Computed values

ZrCuAs₂ (space group I4/mmm) was studied in r2SCAN, where its permittivity at 633 nm (ε1) equals 1.1 and its permittivity at 633 nm (ε2) equals 21.
Within r2SCAN, YPt2Zn3 (space group Immm) is found to have a permittivity at 633 nm (ε1) of -7.9 and a permittivity at 633 nm (ε2) of 15.
Within r2SCAN, copper(I) gallium oxide (CuGaO₂) (space group I4̄2d) is found to have a permittivity at 633 nm (ε1) of 2.9 and a permittivity at 633 nm (ε2) of 1.6.
Within r2SCAN, Y2Sc2Ge2O (space group I4/mmm) is found to have a permittivity at 633 nm (ε1) of 8.2 and a permittivity at 633 nm (ε2) of 14.
KTlAsSe₃ (space group Pmmn) was studied in r²SCAN+rVV10, where its permittivity at 633 nm (ε1) equals 6.7 and its permittivity at 633 nm (ε2) equals 2.2.
Within r2SCAN, Mg₂Ni₅ZnB₂ (space group P4/mbm) is found to have a permittivity at 633 nm (ε1) of -5.8 and a permittivity at 633 nm (ε2) of 17.
Within r2SCAN, Hf₆ZnSb₂ (space group P6̄2m) is found to have a permittivity at 633 nm (ε1) of 3.5 and a permittivity at 633 nm (ε2) of 22.
PtBi₂Se (space group R3̄m) was studied in r²SCAN+rVV10, where its permittivity at 633 nm (ε1) equals -12 and its permittivity at 633 nm (ε2) equals 34.
Within r2SCAN, La₂Cu₂AsO₂S (space group P4mm) is found to have a permittivity at 633 nm (ε1) of 6.0 and a permittivity at 633 nm (ε2) of 0.85.
Within r2SCAN, Y3Mg3Cu2Au (space group P-62m) is found to have a permittivity at 633 nm (ε1) of -8.2 and a permittivity at 633 nm (ε2) of 19.
Y₅ScIn₆ (space group Immm) was studied in r2SCAN, where its permittivity at 633 nm (ε1) equals -2.5 and its permittivity at 633 nm (ε2) equals 25.
Within r2SCAN, Nb₁₀Mo (space group C2/m) is found to have a permittivity at 633 nm (ε1) of -3.8 and a permittivity at 633 nm (ε2) of 22.
Sr₂Pd₃GaSn₄ (space group P4̄m2) was studied in r2SCAN, where its permittivity at 633 nm (ε1) equals -8.7 and its permittivity at 633 nm (ε2) equals 15.
Within r2SCAN, Cu₂TiSn (space group P6₃/mmc) is found to have a permittivity at 633 nm (ε1) of 7.3 and a permittivity at 633 nm (ε2) of 27.
Within r2SCAN, HfTiRuRh (space group P4mm) is found to have a permittivity at 633 nm (ε1) of 7.0 and a permittivity at 633 nm (ε2) of 16.
Within r2SCAN, Ca₃Ag₂Au₂ (space group Cmmm) is found to have a permittivity at 633 nm (ε1) of -7.9 and a permittivity at 633 nm (ε2) of 7.0.
Within r2SCAN, V₂Si (space group Pnma) is found to have a permittivity at 633 nm (ε1) of 4.2 and a permittivity at 633 nm (ε2) of 27.
Y₄Mg₃Ni (space group P4/mmm) was studied in r2SCAN, where its permittivity at 633 nm (ε1) equals -2.9 and its permittivity at 633 nm (ε2) equals 13.
Y₅SnTe₄ (space group I4/m) was studied in r²SCAN+rVV10, where its permittivity at 633 nm (ε1) equals 6.0 and its permittivity at 633 nm (ε2) equals 7.2.
GdAl3C3 (space group P63/mmc) was studied in r2SCAN, where its permittivity at 633 nm (ε1) equals 11 and its permittivity at 633 nm (ε2) equals 5.7.
YSc₂Ag (space group Pnma) was studied in r2SCAN, where its permittivity at 633 nm (ε1) equals -4.0 and its permittivity at 633 nm (ε2) equals 18.
AgAu7Ga2 (space group I4/mmm) was studied in r2SCAN, where its permittivity at 633 nm (ε1) equals -19 and its permittivity at 633 nm (ε2) equals 5.3.
Zr2ZnAl (space group P4/mmm) was studied in r2SCAN, where its permittivity at 633 nm (ε1) equals -0.47 and its permittivity at 633 nm (ε2) equals 16.
Within r2SCAN, Mg₂Ni₃Sn₂ (space group R3m) is found to have a permittivity at 633 nm (ε1) of -3.0 and a permittivity at 633 nm (ε2) of 9.3.